Calculations on a parallel bilayer of CdI2-type ZnI2 in AbC CaB stacking (stacking order: bottom → top, anions: uppercase) with rev-vdW-DF2 (remark: not checked against measurements; sensitive to the choice of valence shells) yield a relative stacking energy (AbC AbC taken as zero) of 70.91 meV per unit cell and an interlayer separation measured between the facing planes of atoms of 4.156 Å.

With r²SCAN+rVV10, we obtain for a surface O atom (bonded to Ga, and to Si of the adsorbate; 0.5 Å above the adsorbate-free surface's top heavy atom) beside reacted SiH2I2 (split into SiH2 (on O) and 2 × I (on Ga)) on clean β-Ga₂O₃(010) slab (coverage 0.73 × 10¹⁴ cm⁻²) (remark: the surface is metastable, as it has a lower form; other products may be lower) a r(O-Ga) of 1.85 Å and a substrate–adsorbate bond distance d(O–Si) of 1.60 Å.

Calculations on yttrium incorporated on the zirconium sublattice adjacent to yttrium incorporated on the hafnium sublattice in hafnium zirconium oxide (HfZrO₄) (Pc) (polar orthorhombic phase, Hf and Zr in alternate (001) planes, charge 0, atom: Y with 7 O at 2.17 to 2.38 Å, part of the defect) with r²SCAN ΔSCF (remark: such values missed their lab check, which had only other elements) yield a ΔEB(Y 3d) relative to Y_Hf (q = -1) of 0.18 eV, an initial-state component of the Y 3d XPS chemical shift, referenced to yttrium substituting for hafnium in the -1 charge state of 0.17 eV and a final-state component of the Y 3d CLS (vs. Y_Hf with q = -1) of 0.01 eV.

With DFT-r2SCAN, we obtain for the Ru-O complex (substitutional Ru and off-center substitutional O on two Ni sites) in intermetallic NiAl (Pm-3m) (CsCl-type, supercell with 108 lattice sites, 4.04 Å apart after relaxation, sites 2.86 Å apart in the perfect lattice, no host neighbours in common, O next to 4 Al and 1 Ni atoms) a relaxation volume difference ΔΩ_rel (pair minus sum of isolated defects) of 0.2 Å^3, a largest displacement among the host lattice atoms of 0.28 Å, a partial charge on ruthenium from Bader analysis of -3.40 e, a closest Ru-Al contact of 2.50 Å, an offset Δr(Ru) from the lattice site of 0.03 Å and a partial charge on oxygen from Bader analysis of -1.71 e.

Calculations on the reaction P=O + H2 → P(H)-OH of one molecule with one P=O bond in borophosphosilicate glass with three B and two P to 14 Si (modelled as Si28B6P4O75) (at one 1.45 Å bond picked for a low product, with the attacked P bonded to 4 O, and the double bond's O to 1 P, with the molecule beside it, before it reacts) with r²SCAN+rVV10 (remark: the glass is a bond-switching model) yield a net charge on the attacked P by Bader partitioning of 3.74 e, a partial charge on the double bond's oxygen from Bader analysis of -1.45 e, a Bader charge on the attacking H atom of the molecule of -0.01 e and a Bader charge of the transferred hydrogen of 0.01 e.

With DFT-r2SCAN, we obtain for sulfur hopping between interstitial positions in intermetallic Ni₂Al₃ (P-3m1) (minimum-energy state with S replacing and expelling an Ni atom, at the highest saddle for diffusion within the (001) plane, 5 Ni and 4 Al around S, displaced host Al) (remark: rough, from a coarse k-mesh) a V_rel of 7.6 Å^3.

Calculations on perovskite-type BaTiO₃ in which strontium replaces 1 of the barium atoms and hafnium replaces 1 of the titanium atoms in 8 formula units (space group R3m, single quasi-random configuration, relaxed stress-free cell) with DFT (LDA) (remark: not checked against measurements) yield a calculated band gap of 2.26 eV.

With r²SCAN+rVV10, we obtain for the reaction Si-OH + H2S → Si-SH + H2O of one molecule with one Si-OH bond in amorphous SiO₂ with one OH group per six Si atoms (Si₃₆O₇₅H₆ model) (at one 1.61 Å bond picked as typical, with the attacked Si bonded to 4 O, and the leaving O to 1 H and 1 Si at an angle of 117° to the bond, in the product) (remark: the glass is a bond-switching model) a net charge on the attacked Si by Bader partitioning of 3.13 e and a Bader charge on the S atom of the molecule of -0.64 e.

With B3LYP-D4/C-PCM, we obtain for the second TS of Si-N bond scission by the HF₂⁻ ion in aqueous solution (Si(OH)₃-NH₂ cluster model of silicon nitride) (no further explicit waters, etchant at 1 mol/L, associative path; at this point: H transfer) a r(Si–N_leaving) of 1.743 Å and an imaginary frequency magnitude of 538 cm^-1.

With PBE0-D3(BJ)/SMD//B3LYP-D4, we obtain for the aqueous cleavage of the Si-O bond of SiF3-OAl(OH)2(H2O) (a cluster model of a silicate of Al) by HF (3 further explicit waters, etchant at 1 mol/L, associative path) (remark: this method missed its lab check; the metal has fewer neighbors than in many solids, so may react far more easily than its film; the metal may hold too few waters; forms with a further bridge, which can be much lower, were left out) a ΔG‡ at 25 °C (maximum rise in G from the reactants or any prior minimum) of 50.2 kJ mol⁻¹ and a log10 of the reaction rate per bond in 1/s from the Eyring equation at 25 °C with 1 M etchant of 4.0.

With DD-r²SCAN, we obtain for carbon incorporated on the oxygen sublattice in hafnium oxide (HfO₂) (Pca2₁) (O sublattice position coordinated by 4 Hf atoms, mean separation 2.18 Å, total spin magnetization 1 μB (charge state +3), 0 μB (charge state +2)) (remark: it has rearranged away from the named sites; such values missed their lab check) a luminescence band width at 0 K for capture of an electron by the defect with charge +3 of 0.52 eV and a spectral width of the emission at T = 0 K (h⁺ capture, initial q = +2) of 0.54 eV.

With HSE06 on r²SCAN+rVV10 geometries, we obtain for P (Cmce) (black phosphorus structure, a < c < b, uniaxial tension along [001], other stresses relaxed) (remark: the same calculation in r2SCAN+rVV10 missed its lab check) an ideal tensile strength σIT at the strain of peak r2SCAN+rVV10 stress of 10.6 GPa.

Calculations on a niobium substitutional in C (Fd-3m) (total magnetic moment 1 μB for q = 0 and 2 μB for q = -1) with DFT-r2SCAN (remark: such values missed their lab check) yield a luminescence band width at 0 K for capture of an electron by the defect with charge 0 of 0.15 eV and a spectral width of the emission at T = 0 K (h⁺ capture, initial q = -1) of 0.13 eV.

Calculations on a free-standing (-111) film of 6 cation layers cut from monoclinic (P21/c) ZrO2 (2×1 cell, bare, doped with 2 Al for Zr and 1 O vacancy per 89 Å² cell, dopants in the middle layers) with r²SCAN+rVV10 (remark: not checked against measurements) yield an Al solution energy referenced to α-Al2O3 and m-ZrO₂ of 1.689 eV per Al and an absolute change in vacuum-level offset upon doping of 0.06 eV.

Calculations on a freestanding 1.84-nm-thick (10-10)-oriented thin film of intermetallic Cu₂Al₃ (P-3m1) (conduction along [0001] at 300 K, 16 layers of atoms, each face ending in aluminum) with DFT-r2SCAN (remark: not checked against measurements) yield a conductance per unit width in the ballistic limit (Fermi energy shifted by -0.2 eV) of 8.61 G₀/nm, a conductance per unit width in the ballistic limit (Fermi energy shifted by -0.1 eV) of 8.72 G₀/nm, a conductance per unit width in the ballistic limit (Fermi energy shifted by +0.1 eV) of 8.29 G₀/nm and a conductance per unit width in the ballistic limit (Fermi energy shifted by +0.2 eV) of 7.54 G₀/nm.

Calculations on titanium incorporated on the magnesium sublattice adjacent to lithium incorporated on the magnesium sublattice in rock-salt MgO (lowest-energy configuration for each charge state) with DFT-HSE06 (remark: the supercell may bias an open shell's anisotropy; not checked against measurements) yield a lowest eigenvalue of the elastic dipole tensor in charge state 0 (positive for lattice expansion) of -0.7 eV, a P2 (q = 0), elastic dipole tensor eigenvalue with P1 ≤ P2 ≤ P3 (positive for expansion) of 1.0 eV and a maximum eigenvalue of the elastic dipole tensor Pij for q = 0 (positive = expansive) of 1.6 eV.

With DFT-r2SCAN, we obtain for an interstitial copper atom adjacent to zinc incorporated on the aluminum sublattice in alpha-Al₂O₃ (R-3c) (lowest-energy configuration for each charge state) (remark: the supercell may bias an open shell's anisotropy; not checked against measurements) a gradient of formation energy against tensile biaxial strain, (001) plane, charge +1, p-type limit (EF at VBM) of -151 meV/%, a lowest slope of formation energy vs. tensile strain among defect orientations, uniaxial stress along [100], charge +1, Fermi level at the valence band maximum of -74 meV/% and a maximum strain derivative of the defect formation energy over orientations, uniaxial tension along [100], charge state +1, Fermi level at the VBM of -25 meV/%.

With r²SCAN on rescaled RPBE geometries, we obtain for an interstitial helium atom in Co (Fm-3m) (spin-polarized FM, under 1 bar He, ignoring compound precipitation) (remark: not checked against measurements; this functional tends to overestimate metals' moments) a common logarithm of the equilibrium He-to-host atom ratio in solid solution at 100 °C of -74.2, a common logarithm of the equilibrium He-to-host atom ratio in solid solution at 400 °C of -43.7 and a common logarithm of the equilibrium He-to-host atom ratio in solid solution at 800 °C of -29.6.

With PBEsol ΔSCF on r²SCAN+rVV10 geometries, we obtain for an O atom (in C2H6OSSb; bonded to C and Sb; accepting an H bond from O) of the adsorbed product of the step O-Sb(OEt)2* + H2S → O-Sb(OEt)(SH)* + EtOH (earlier: Sb(OEt)3 binds at O-H and loses OEt as EtOH) on silanol-terminated SiO₂ (α-cristobalite, (101) face) with 4.9 single ≡Si–OH sites per nm² (coverage 0.61 × 10¹⁴ cm⁻²) (remark: its lab check passed, but had no case like this; the product may have lower forms; less sure, as electrons probably drifted into a level that the hole pulls down) an O 1s BE (vs. E_vac of the adsorbate-free surface, one-point calibration to experiment) of 537.43 eV and an O 1s binding energy shift relative to the substrate peak of -0.51 eV.

Calculations on the aqueous cleavage of the Sn-O bond of Sn(OH)3-OZn(OH)(H2O)2 (a cluster model of an oxide of In, Ga, Zn or Sn, such as IGZO or ITO) by H2O2 (keeping its O-O bond) (1 M etchant, 3 more waters treated explicitly, bond from the metal to the incoming group forms first) with ωB97M-V/SMD//B3LYP-D4 (remark: this method missed its lab check; the change with temperature is unreliable; the metal has fewer neighbors than in many solids, so may react far more easily than its film; the metal may hold too few waters; ωB97M-V's barriers on metals are below measured ones; forms with a further bridge, which can be much lower, were left out) yield a ΔG‡ at 80 °C (maximum rise in G from the reactants or any prior minimum) of 52.0 kJ mol⁻¹ and a log10 of the reaction rate per bond in 1/s from the Eyring equation at 80 °C with 1 M etchant of 5.2.

Calculations on the gas-phase formation of Nb(SiHCl₂)I₄ and HI from NbI₅ and SiH₂Cl₂ by silylation with transition-state theory with Eckart tunneling on PBE0-D3(BJ)//ωB97X-D3(BJ) (remark: not checked against measurements) yield a log10 of the high-pressure-limit rate constant (cm³ molecule⁻¹ s⁻¹) at 100 °C of -26.2, a log10 of the high-pressure-limit rate constant (cm³ molecule⁻¹ s⁻¹) at 200 °C of -24.0, a log10 of the high-pressure-limit rate constant (cm³ molecule⁻¹ s⁻¹) at 300 °C of -22.5 and a log10 of the high-pressure-limit rate constant (cm³ molecule⁻¹ s⁻¹) at 400 °C of -21.4.

Calculations on gaseous ZnCl(OCH2CF3) (name: chloro(2,2,2-trifluoroethoxo)zinc) with binary-encounter-Bethe (BEB) theory on G0W0 levels//ωB97X-D3(BJ) (remark: not checked against measurements) yield an energy of the electron-impact ionisation cross-section maximum of 100 eV.

Calculations on an O dangling bond (backed by three Hf) near the interface of amorphous HfO2 on monolayer MoS2 (1.4 Å into the amorphous HfO2 from interface 2, total charge 0, reaction: O-H + H′2 → O-H′ + HH′) with r²SCAN+rVV10 (remark: one path at one site in one model; more than one step, with one saddle converged; not checked against measurements) yield a forward activation energy of 0.99 eV and a barrier height for the reverse reaction of 0.99 eV.

Calculations on 12.5 cat.% Al-doped monoclinic (P21/c) ZrO₂ with charge-compensating vacancies on 3.12% of the oxygen sites and the dopants filling consecutive cation planes perpendicular to the c axis of the polar phase (Zr₂₈Al₄O₆₂ supercell, zero stress) with DFT-HSE06 (remark: not checked against measurements; the monoclinic phase is strongly distorted) yield a shortest pseudocubic lattice parameter of 5.099 Å, an intermediate axis length of the pseudocubic unit cell of 5.145 Å and a largest pseudocubic lattice parameter of 5.332 Å.